First-principles data

ordered Cs1.5Rb0.5TcO4 [#12] by DFT (r2SCAN) -> magnetic polarization J 0.075 T